Simulation summary

MgBe3H4F4 (space group C2) / r2SCAN (remark: doubtful: the cell and its end members may not have kept one structure) / alloy formation enthalpy from the I212121 parent compounds BeHF and MgHF 0.624 meV atom⁻¹